## monoclinic NiVO₄ (space group #15), (0 0 1) face, slab: large
the study of adsorption in HSE06+D4 (starting from r2SCAN's structures) results
ΔE_ads(OH) at the HSE06-D4 level: 1.107 eV

## hexagonal La₁₀Sb₃Te₃ (space group #189), (112̄0) face
r2SCAN+rVV10 results
surface energy: 1.03 J m⁻²

## orthorhombic Ra₂Y₂O₅ (space group #55)
DFT-r2SCAN results
volume per atom: 18.6 Å3/atom

## rhombohedral GeSb₂Se₄ (space group #160)
the study of doping limits (r2SCAN+rVV10, against HSE06's band edges) results
n-type Fermi-level limit below E_C: 0.47 eV
Fermi-level limit for hole doping, measured upward from the top of the valence band: 0.07 eV

## ScTi3N4 (space group Cmmm), (201) surface, slab: large
BEEF-vdW, on RPBE's structures results
H adsorption energy (BEEF-vdW): 0.34 eV
N adsorption energy (BEEF-vdW): 1.10 eV
difference in adsorption energies ΔE_ads(H) − ΔE_ads(N) at the BEEF-vdW level: -0.758 eV

## triclinic Y₅Nb₂O₁₂ (space group #2), (0 0 1) face, another cut
DFT-r2SCAN results
surface energy: 1.09 J m⁻²

## monoclinic K₃Bi₂ (space group #15), (1 0 1̄) face
r2SCAN+rVV10 results
surface energy: 0.38 J m⁻²

## monoclinic CdSnAsP (space group #9)
r2SCAN+rVV10 results
ρ_calc: 5.28 g/cm^3
ΔE vs. competing phases: 2 meV/atom
E_coh: 3.01 eV atom⁻¹

## trigonal Hf₂₇C₁₈N₁₀ (space group #156), no spin
DFT-r2SCAN results
volume per atom: 12.2 Å3/atom

## cubic MgRh₃ (space group #221)
DFT-r2SCAN results
volume per atom: 14.2 Å3/atom

## monoclinic Cu₂TiTe₃ (space group #12), (2 0 1̄) face
DFT-r2SCAN results
ΔE_ads(NH₂) at the r²SCAN level: 0.31 eV

## hexagonal TbNiZn (space group #189), (112̄1) face
the study of adsorption in HSE06 (starting from r2SCAN's structures) results
remark: on one of two sides that nearly tie
E_ads of COOH (HSE06): -2.08 eV
E_ads(COOH) − E_ads(HCOO) (HSE06): 1.157 eV
E_ads of HCOO (HSE06): -3.23 eV